First-principles data

Q: What does DFT-LDA give for the anatase phase of TiO2 (epitaxial (101) film, +1% in-plane biaxial strain, C2/m symmetry) (remark: not checked against measurements)?
A: The calculated band gap is 2.12 eV.

Q: What does r²SCAN ΔSCF give for the mean line of the regular Ti atoms inside the electrode in a stack of metal-insulator-metal stack of monoclinic (010) ZrO2 with (001) TiN electrodes and an additional oxygen dose of 5.5 × 10¹⁴ atoms/cm² (remark: one small model of the interface)?
A: The core-level Ti 2p3/2 binding energy (from the Fermi level, calibrated to one measured line) is 455.04 eV.

Task: estimate the PW6B95-D3(BJ)//ωB97X-D3(BJ) result for the product complex of the gas-phase protolysis RhCl(CO)2 + HI → RhI(CO)2 + HCl (singlet) (remark: not checked against measurements).
Answer: enthalpy at 298 K relative to the separated reactants -101.9 kJ/mol

Q: What does ωB97X-D3(BJ) give for gaseous Mg(OH)⁺ (singlet, cation of: hydroxomagnesium)?
A: The zero-point energy is 0.321 eV.

Q: What does CCSD(T)//ωB97X-D3(BJ) give for the gas-phase dissociative ionization e⁻ + PH2(SiMe3) → PH(SiMe3) + H⁺ + 2 e⁻ (remark: not checked against measurements)?
A: The thermochemical threshold energy at 0 K is 17.07 eV.

Q: What does DFT (r2SCAN) give for a free-standing 0.84 nm thick (10-10) film of MoP in P-6m2 (6 atomic layers, unlike faces with the top one P-terminated, 300 K, current along [1-210]) (remark: not checked against measurements)?
A: The ballistic conductance per width (Fermi level shifted by -0.2 eV) is 6.96 G₀/nm, the ballistic conductance per width (Fermi level shifted by -0.1 eV) is 7.19 G₀/nm, the ballistic conductance per width (Fermi level shifted by +0.1 eV) is 7.91 G₀/nm and the ballistic conductance per width (Fermi level shifted by +0.2 eV) is 6.96 G₀/nm.

Task: estimate the HSE06 on r²SCAN geometries result for an O atom (bonded to 1 In and 2 Ga; 3.13 Å from the defect) at an O vacancy (charge 0; the missing O was bonded to 3 In; nearest metals In at 1.8 Å, In at 2.3 Å, In at 2.3 Å, Ga at 3.6 Å and Zn at 3.6 Å) in low-density a-InGaZnO4 model with ρ = 5.53 g·cm⁻³ (remark: such values missed their lab check; a learned potential made the glass).
Answer: quadrupole coupling C_Q of ¹⁷O 4.57 MHz

Task: estimate the rev-vdW-DF2//r²SCAN+rVV10 result for the reaction Ga(OiPr)3* → Ga vacancy + Ga(OiPr)3(g) at a top Ga atom (originally bonded to 3 F and 2 O) on fluorinated β-Ga2O3(010), with 11.6 F per nm² (1.37 nm² cell) (remark: not checked against measurements; a state may be metastable; the surface is metastable, as it has a lower form).
Answer: desorption energy of the etch product 4.65 eV